DFT results

Within r2SCAN, Ta2BS [P63/mmc] is found to have a CIE 1976 lightness of 73, a colour parameter a* of 5, a colour coordinate b* of 6 and a C*ab of 8. La2Pd5Ga5 [No. 47] was studied in r2SCAN, where its CIE 1976 lightness equals 77, its colour parameter a* equals -2, its colour coordinate b* equals 7 and its C*ab equals 7. In8Ga6Sn [R-3] was studied in r2SCAN, where its CIE 1976 lightness equals 94, its colour parameter a* equals 0.00, its colour coordinate b* equals 0.00 and its C*ab equals 0.00. Ba2Pd4Ga3Sn [P-4m2] was studied in r2SCAN, where its CIE 1976 lightness equals 86, its colour parameter a* equals -5, its colour coordinate b* equals 17 and its C*ab equals 18.